{"compound": "N2NbTi3", "space_group": "Imm2, #44", "method": "mBEEF", "remark": "doubtful: the average over energy may be far from the value at the Fermi level itself, and can even change the other way", "density of states within about 0.2 eV of the Fermi level [states/eV per atom]": 0.520}
{"compound": "TiCu2Al", "space_group": "P4mm", "method": "DFT-r2SCAN", "density of states within about 0.2 eV of the Fermi level [states/eV per atom]": 0.580, "mean Fermi velocity [10⁵ m/s]": 3.943, "Drude plasma energy (mean over directions) [eV]": 4.708, "Drude plasma energy (in the basal plane) [eV]": 4.417, "Drude plasma energy (along c) [eV]": 5.243, "resistivity times mean free path, ρλ (mean over directions) [10⁻¹⁶ Ω m²]": 10.45}
{"compound": "GeNiPtSi", "space_group": "Pmm2, #25", "system": "at 2.5 GPa", "method": "DFT-PBEsol", "density of states within about 0.2 eV of the Fermi level [states/eV per atom]": 0.243, "mean Fermi velocity [10⁵ m/s]": 6.287}
{"compound": "B19 MoRh", "space_group": "Pmma, #51", "system": "shear strain of +3% between the [100] and [001] directions", "method": "MS-PBEl", "density of states within about 0.2 eV of the Fermi level [states/eV per atom]": 0.732, "mean Fermi velocity [10⁵ m/s]": 5.169, "energy relative to the unstrained cell [meV/atom]": 5.325, "shear stress [GPa]": 3.951}